{"formula": "Y2MgCo2", "sg": "Immm", "xc": "r2SCAN meta-GGA", "average volume per atom [Å^3/atom]": 20.2}
{"formula": "Tl3YS3", "sg": "P21/m", "xc": "HSE06 hybrid DFT", "average volume per atom [Å^3/atom]": 30.3}